Computed values

WC run on Cd2Zn2Hg2S3Se3 (Cm) (remark: doubtful: it includes the strain energy of another functional's geometry) finished: E_mix (ref. Cd2Hg4S3Se3 and Cd2Zn4S3Se3, both Cm) = 12.39 meV atom⁻¹
optB86b-vdW run on Sr2PdTeO6 (C2/m, No. 12), substitutional Na impurity at the Sr site (Na_Sr), site fraction 1/6 finished: calculated widest band gap in the vicinity of the Fermi level = 1.420 eV, calculated gap between the highest occupied and lowest unoccupied levels = 0.000 eV
HSE run on W5AlN6 (P3m1, No. 156), neutral vacant W site (Va_W) (site 1 of 5), 48-atom supercell finished: density of electronic states g(E) within roughly 0.4 eV on either side of the Fermi level = 0.388 states/eV per atom
vdW-DF-cx run on BaRhPd2Ga4 (R-3m, No. 166), (11-20) slab, t_film = 6.4 Å finished: density of electronic states g(E) within roughly 0.2 eV on either side of the Fermi level = 0.526 states/eV per atom
HSE run on Ga4N3As (Pm) (remark: doubtful: the k-points may have missed a band edge, or a crossing of bands) finished: calculated gap between the highest occupied and lowest unoccupied levels = 0.136 eV
r2SCAN-L run on La4Pt4MgIn (P4/m, No. 83) finished: density of electronic states g(E) within roughly 0.4 eV on either side of the Fermi level = 0.673 states/eV per atom
rev-vdW-DF2 run on FePd2Ni6 (C2/m, No. 12), (100) slab, t_film = 10.2 Å (remark: doubtful: it includes the strain energy of another functional's geometry) finished: surface energy = 2.61 J/m²
optB88-vdW run on Sc2SnN (R-3m, No. 166), (11-20) slab, t_film = 4.9 Å finished: E_vac − E_F = 3.13 eV
HSE run on Ti2WCo (Cmmm) finished: calculated VBM–CBM gap = 0.00 eV
HSE06+D3 run on silver tetrachloroaurate (AgAuCl4) (C2/c, No. 15) finished: average spacing between adjacent layers = 5.562 Å
HSE run on Mn2CoZn, slab model of the (110) surface, approx. thickness 8 Å, Ge instead of the outermost Zn finished: magnetic moment = 2.25 μ_B/atom
HISS run on CoNiAs (P-62m, No. 189), neutral Ni antisite on the As site (Ni_As) (next to 3 Co and 6 Ni), 27-atom supercell finished: density of electronic states g(E) within roughly 0.4 eV on either side of the Fermi level = 0.186 states/eV per atom, spin polarisation near the Fermi level = 19.17 %, total magnetization of the cell = 9.866 μB, maximum spin magnetic moment on a single atom = 2.377 μB